{"compound": "B2 LaZn", "method": "r2SCAN+rVV10", "computed E_gap [eV]": 0.0, "lab value": "band gap 0 eV (B2, a metal, no gap)"}
{"compound": "scandium hafnium nitride (ScHf3N2)", "space_group": "P6_3/mmc", "method": "DFT (r2SCAN)", "computed E_gap [eV]": 0.0}
{"compound": "zinc indium fluoride (Zn3In2F8)", "space_group": "C2/m", "method": "hybrid DFT (HSE06)", "computed E_gap [eV]": 3.7}
{"compound": "lithium neodymium tin oxide (LiNdSn2O6)", "space_group": "Pmc2_1", "method": "hybrid DFT (HSE06)", "remark": "4f levels left out", "computed E_gap [eV]": 4.1}
{"compound": "Ag1 Cu1 Hg1 Se4 Si1", "space_group": "I-4", "method": "HSE06 with spin-orbit coupling", "computed E_gap [eV]": 0.8}
{"compound": "calcium platinum oxide (CaPt3O6)", "space_group": "Cmmm", "method": "hybrid DFT (HSE06)", "computed E_gap [eV]": 1.1}
{"compound": "rubidium samarium copper selenide (RbSm2CuSe4)", "space_group": "Cmcm", "method": "hybrid DFT (HSE06)", "remark": "4f levels left out", "computed E_gap [eV]": 1.6}
{"compound": "intermetallic Cs3Pd2Hg7", "space_group": "I4/mmm", "method": "DFT (r2SCAN)", "computed E_gap [eV]": 0.0}
{"compound": "Ca2 Ge7 O16", "space_group": "P-4b2", "method": "HSE06 with spin-orbit coupling", "computed E_gap [eV]": 5.0, "lab value": "optical gap 5.5 eV (powder, diffuse reflectance)"}
{"compound": "calcite-type GaBO3", "space_group": "R-3c", "method": "hybrid DFT (HSE06)", "computed E_gap [eV]": 6.3}
{"compound": "lanthanum niobium oxide (LaNb7O12)", "space_group": "P2_1/c", "method": "hybrid DFT (HSE06)", "computed E_gap [eV]": 1.2}
{"compound": "magnesium zirconium oxide (MgZrO3)", "space_group": "R3c", "method": "hybrid DFT (HSE06)", "computed E_gap [eV]": 6.5}
{"compound": "Ge1 K2 Te4 Zn1", "space_group": "I-42m", "method": "r2SCAN+rVV10", "computed E_gap [eV]": 0.6}
{"compound": "Cd7 Pb1 S8 Se8 Zn8", "space_group": "P1", "method": "DFT (r2SCAN)", "computed E_gap [eV]": 1.0}
{"compound": "lithium titanium oxide (LiTi2O4)", "space_group": "C2/m", "method": "DFT (r2SCAN)", "computed E_gap [eV]": 0.2}
{"compound": "HgCdTeS", "space_group": "Pna21", "method": "hybrid DFT (HSE06)", "computed E_gap [eV]": 1.1}